## antifluorite Be2Si
GGA-PBEsol results
lowest q = 0 optical phonon frequency ν_opt (minus sign if imaginary): 370.5 cm^-1

## Ta3NaCs2O9 (space group P-3m1, trigonal)
r²SCAN results
remark: doubtful: two programs disagree under PBEsol
lowest q = 0 optical phonon frequency ν_opt (minus sign if imaginary): -195.3 cm^-1

## TaIrGe (space group F-43m), -2% biaxial strain in the (110) plane
r²SCAN results
lowest q = 0 optical phonon frequency ν_opt (minus sign if imaginary): 179.0 cm^-1
orientationally averaged electronic relative permittivity ε_r,∞: 16.44
directionally averaged long-wavelength refractive index: 4.054

## CsGaTe2 (space group C2/c)
GGA-PBEsol results
lowest q = 0 optical phonon frequency ν_opt (minus sign if imaginary): 17.56 cm^-1
orientationally averaged electronic relative permittivity ε_r,∞: 6.002
directionally averaged long-wavelength refractive index: 2.450

## AuSi2P3 (space group Imm2)
GGA-PBEsol results
lowest q = 0 optical phonon frequency ν_opt (minus sign if imaginary): 41.95 cm^-1

## AuGaS2 (space group I-42d)
GGA-PBEsol results
lowest q = 0 optical phonon frequency ν_opt (minus sign if imaginary): -35.06 cm^-1

## Sr2Zn4GaSnGe2 (space group Amm2)
r²SCAN results
lowest q = 0 optical phonon frequency ν_opt (minus sign if imaginary): 31.73 cm^-1

## Pb3Nb2O8 (space group R-3m)
MACE-MPA-0 (machine-learned potential) results
lowest q = 0 optical phonon frequency ν_opt (minus sign if imaginary): -57.35 cm^-1